First-principles data

Compound  Symmetry  Method  Result
Cs2TeO2F4  C2/m  r²SCAN  principal EFG component Vzz at the Cs site 2.56 ×10²¹ V/m²; η of the EFG at Cs 0.46; absolute value of the nuclear quadrupole coupling constant of cesium 0.212 MHz; highest zero-field quadrupole resonance frequency of the Cs nuclei 0.044 MHz; principal EFG component Vzz at the Te site -51.5 ×10²¹ V/m²; η of the EFG at Te 0.02
Rb2CuCoF6  Cmmm  r2SCAN+U  electron effective mass m* 6.60 m_e